DFT results

rutile TiO2 with 1 N for O and 1 interstitial H in 16 formula units, lowest arrangement found, stress-free, space group Cm, the ideal rutile cell's axes a ≤ b by PBEsol on r2SCAN+rVV10 geometries (remark: this method missed its lab check; the rutile cell can't hold a distortion that may lower it) → high-frequency dielectric constant along a 7.34, electronic dielectric constant ε∞ along b 7.41, optical dielectric constant along the c axis 8.77
a (110) superlattice of perovskite SrTiO3 and LaAlO3, 1 and 1 cation planes in turn, stress-free, space group Pmma, pseudocubic axes a ≤ b by PBEsol (remark: the same calculation in PBEsol on the r2SCAN+rVV10 structure missed its lab check; its symmetry isn't settled) → high-frequency dielectric constant along a 5.23, electronic dielectric constant ε∞ along b 5.23, optical dielectric constant along the c axis 5.34